formula; functional; remark; result
vapor-phase conversion of IrF6 to Ir(N(CH3)2)F5 by ligand exchange with SiH3N(CH3)2 (byproduct SiH3F); transition-state theory with Eckart tunneling on r2SCAN-D4//ωB97X-D3(BJ); "not checked against measurements; in ωB97M-V at 300 °C it's limited by collisions, so only an upper bound; needs a change of spin, so may be far slower; overstated, as the saddle lies below the reactants; strong spin-orbit coupling is left out"; "log10 k at 100 °C (quartet path, high-pressure limit, k in cm³ molecule⁻¹ s⁻¹) -12.1; log10 k at 200 °C (quartet path, high-pressure limit, k in cm³ molecule⁻¹ s⁻¹) -12.4; log10 k at 300 °C (quartet path, high-pressure limit, k in cm³ molecule⁻¹ s⁻¹) -12.5; log10 k at 400 °C (quartet path, high-pressure limit, k in cm³ molecule⁻¹ s⁻¹) -12.6"
abstraction MoOCl4(g) + CH3(g) → MoOCl3(g) + CH3Cl(g); transition-state theory with Eckart tunneling on PBE0-D3(BJ)//ωB97X-D3(BJ); "not checked against measurements; overstated, as the saddle lies below the reactants"; "log10 k at 100 °C (high-pressure limit, k in cm³ molecule⁻¹ s⁻¹) -10.1; log10 k at 200 °C (high-pressure limit, k in cm³ molecule⁻¹ s⁻¹) -10.4; log10 k at 300 °C (high-pressure limit, k in cm³ molecule⁻¹ s⁻¹) -10.5; log10 k at 400 °C (high-pressure limit, k in cm³ molecule⁻¹ s⁻¹) -10.6"
silyl-transfer reaction Pt(CH3)2(CO)2 + SiH4 → Pt(SiH3)(CH3)(CO)2 + CH4 in the gas phase; transition-state theory with Eckart tunneling on PW6B95-D3(BJ)//ωB97X-D3(BJ); not checked against measurements; "log10 k at 100 °C (high-pressure limit, k in cm³ molecule⁻¹ s⁻¹) -27.8; log10 k at 200 °C (high-pressure limit, k in cm³ molecule⁻¹ s⁻¹) -24.8; log10 k at 300 °C (high-pressure limit, k in cm³ molecule⁻¹ s⁻¹) -22.8; log10 k at 400 °C (high-pressure limit, k in cm³ molecule⁻¹ s⁻¹) -21.4"
TiF4 + HN(CH3)2 → Ti(N(CH3)2)F3 + HF (protonolysis, gas phase); transition-state theory with Eckart tunneling on r2SCAN-D4//ωB97X-D3(BJ); the same calculation in ωB97M-V missed its lab check on rates; "log10 k at 100 °C (high-pressure limit, k in cm³ molecule⁻¹ s⁻¹) -21.6; log10 k at 200 °C (high-pressure limit, k in cm³ molecule⁻¹ s⁻¹) -19.9; log10 k at 300 °C (high-pressure limit, k in cm³ molecule⁻¹ s⁻¹) -18.8; log10 k at 400 °C (high-pressure limit, k in cm³ molecule⁻¹ s⁻¹) -18.0"